At the DFT-r2SCAN level, WIn₂CeO₈ in Cmmm shows a hole effective mass along the a axis of 0.42 m_0, a hole effective mass along [001] of 3.9 m_0 and a hole effective mass along [010] of 24 m_0. At the DFT-r2SCAN level, TlNa₄F₅ in C2/m shows a hole effective mass along [010] of 0.85 m_0. At the r2SCAN+rVV10 level, PmLa₂K₃Te₆ in C2/m shows a hole effective mass along [010] of 0.54 m_0, a hole effective mass along the a axis of 0.54 m_0 and an effective hole mass along the ab-plane normal of 2.3 m_0. At the r2SCAN+U+rVV10 level, Mn₃Pb₂O₈ in C2/m shows a hole eff. mass (17° from bc-plane normal) of 1.2 m_0, a hole effective mass at 17° from the c axis of 2.5 m_0 and a hole effective mass along [010] of 4.1 m_0. At the DFT-r2SCAN level, Sm3Re2O9 in P-1 shows a hole effective mass at 17° from [11̄0] of 2.4 m_0 and a hole effective mass at 5° from [110] of 4.2 m_0. According to r2SCAN+rVV10, C₃H₇BaN₃O₃S₃ in P2₁/c has a valence-band hole effective mass at an angle of 4° to the reciprocal axis c* of 2.1 m_0, a hole mass 4° off the a-axis of 5.1 m_0 and a hole effective mass along [010] of 7.2 m_0. According to DFT-r2SCAN, ThAsO₄Br in C2/m has a hole effective mass along [001] of 0.37 m_0. According to r2SCAN+U, MoAl₂La₃O₉ in P3̄m1 has an in-plane (ab) hole effective mass of 2.6 m_0. At the r2SCAN+rVV10 level, NpLiCsS₃ in Cmcm shows a hole effective mass along the a axis of 2.0 m_0, a hole effective mass along [001] of 2.8 m_0 and a hole effective mass along [010] of 45 m_0. According to r2SCAN+U, Li4CrNbW2O12 in P1 has a hole mass m_h at 9° off the b-axis of 4.2 m_0 and a hole mass 9° off the a-axis of 9.3 m_0. At the DFT-r2SCAN level, Pu₂NaK₃O₉ in P3̄m1 shows an in-plane (ab) hole effective mass of 5.8 m_0 and a hole effective mass along [001] of 2.0 m_0. At the r2SCAN+U+rVV10 level, VIn₂LiCl₅ in Cmc2₁ shows a hole effective mass along [001] of 1.8 m_0, a hole effective mass along the a axis of 2.0 m_0 and a hole effective mass along [010] of 7.4 m_0.